## Ta2Co3Ga (space group P63/mmc)
DFT (PBEsol) results
E_f: -0.34 eV atom⁻¹

## Hf5RhGa2 (space group I4/mcm, #140)
r2SCAN meta-GGA results
remark: the magnetic order is undecided
net magnetic moment μ: 0.10 μ_B/atom

## barium aluminum tantalate (Ba2AlTaO6) (space group Fm-3m, #225)
r2SCAN+rVV10 results
calculated bandgap energy: 4.14 eV

## YIF2 (space group P-3m1, #164)
r2SCAN+rVV10 results
bulk modulus: 65 GPa

## B2 HfRu
r2SCAN meta-GGA results
ρ_calc: 13.77 g/cm3
formation energy with respect to competing phases: -289 meV atom⁻¹
cohesive energy (E_coh): 7.19 eV atom⁻¹
density of states at the Fermi level: 0.17 per eV per atom

## magnesium ditelluride (MgTe2) (space group Pbca, #61)
G0W0 with spin-orbit coupling results
calculated bandgap energy: 2.01 eV

## AuGe7V16O48 (space group P1)
r2SCAN+U results
bulk modulus: 180 GPa

## YNi4In (space group P63mc, #186), (10-10) face
r2SCAN meta-GGA results
remark: on (10−10), next to Ni and Y
r2SCAN energy of NH3 fragments coadsorbed on neighboring sites: -1.96 eV

## Ca7Y5Os4O24 (space group P1, #1), neutral O vacancy, μ_O at the O-rich limit
r2SCAN meta-GGA results
formation energy: 5.04 eV

## RbSc2Ti3N6 (space group P-3m1, #164)
r2SCAN meta-GGA results
E_f: -1.72 eV atom⁻¹

## La3BiTe3 (space group R3c)
r2SCAN+rVV10 results
net magnetic moment μ: 0.00 μ_B/atom

## BiAl2Te4 (space group P-4n2, #118)
r2SCAN+rVV10 results
atomic volume: 35.2 Å^3/atom